{"compound": "a-SiO2 with an OH site density of 4.1 sites/nm²", "system": "reaction O-[C5H13O2Si]* + MoCl5 → O-MoCl4* + [C5H13O2Si]Cl at a full inhibitor layer of trimethoxy(propyl)silane (bound by Si(nPr)(OMe)3 + H* → SiC5H13O2* + CH4O; 2.8 per nm²), less one molecule per cell,, 1.45 nm² surface unit cell", "method": "rev-vdW-DF2//r2SCAN+rVV10", "remark": "not checked against measurements; one patch of a glass that a learned potential made; the slab has a lower form", "apparent activation energy relative to the separated reactants [eV]": 1.35, "activation energy from the adsorbed state [eV]": 2.35, "energy of the adsorbed products relative to the separated reactants [eV]": -0.15, "reaction energy between isolated reactants and isolated products [eV]": 0.23}
{"compound": "clean W(110) surface", "system": "reaction Mo(NtBu)2(NMe2)2 → Mo(NtBu)(NMe2)2* + NtBu* (Mo(NtBu)2(NMe2)2 = bis(tert-butylimido)bis(dimethylamido)molybdenum) at a full inhibitor layer of pyridine (bound by pyridine → C5H4N* + ½ H2; 4.7 per nm²), less one molecule per cell,, 1.48 nm² surface unit cell", "method": "r2SCAN+rVV10", "remark": "not checked against measurements; from a constrained structure, not a true saddle; the inhibitors move aside, over an unknown barrier", "apparent activation energy relative to the separated reactants [eV]": 3.95, "activation energy from the adsorbed state [eV]": 5.18, "TS energy on the inhibited surface relative to that on the uninhibited surface, each at its best site [eV]": 9.13}
{"compound": "clean Ru(0001) surface", "system": "reaction [C4H9S]* + HfCp2Cl2 → Cl* + [C4H9S]Hf(C5H5)2Cl (HfCp2Cl2 = dichlorobis(cyclopentadienyl)hafnium) at a full inhibitor layer of butanethiol (bound by BuSH → C4H9S* + ½ H2; 5.7 per nm²), 1.57 nm² surface unit cell", "method": "r2SCAN+rVV10", "remark": "not checked against measurements; from a constrained structure, not a true saddle", "apparent activation energy relative to the separated reactants [eV]": 7.04, "activation energy from the adsorbed state [eV]": 7.61}
{"compound": "amorphous Si3N4 with 4.3×10¹⁴ cm⁻² NH2 and 4.3×10¹⁴ cm⁻² NH", "system": "reaction [C4H8O]* + Mo(CO)6 → [C4H8O]Mo(CO)5* + CO at a full inhibitor layer of butanal (bound by butanal → C4H8O*; 0.9 per nm²), 1.16 nm² surface unit cell", "method": "HSE06-D3(BJ)//r2SCAN+rVV10", "remark": "not checked against measurements; a higher saddle may lie on the way; from a constrained structure, not a true saddle; its edge-sharing tetrahedra may be unusually reactive; one patch of a glass that a learned potential made; the slab has a lower form", "apparent activation energy relative to the separated reactants [eV]": 1.97, "activation energy from the adsorbed state [eV]": 2.66}